Simulation summary

formula & symmetry & system & theory & remark & result \\
\hline
ordered Pt$_2$Ge$_{0.5}$Si$_{0.5}$ & P4/mmm, No. 123 & - & r²SCAN+SOC & - & mean atomic volume 16 A^3/atom \\
AsCu3 & Pm-3m & at 3 GPa & HSE06 & - & calculated E$_g$ 0.0 eV \\
Ta$_2$Pd & I4/mmm, No. 139 & - & PET-OMat-S (machine-learned potential) & without LO-TO splitting & maximum zone-center phonon frequency (no LO-TO splitting) 160 cm-1 \\
CaZnTeO$_5$ & C2/c, No. 15 & - & HSE06 & - & average distance from Ca to its 7 nearest neighbors 2.486 Å \\